* third transition state in the aqueous cleavage of the Sn-N bond of Sn(OH)3-NHSn(OH)3 (a cluster model of the oxidised surface of a nitride of Sn) by HF2⁻, 3 further explicit waters, etchant at 1 mol/L, a path on which the metal first binds the new group; at this point: Sn-N breaks: ωB97M-V/SMD//B3LYP-D4 Sn-N Wiberg bond order (bond to the leaving group) 0.07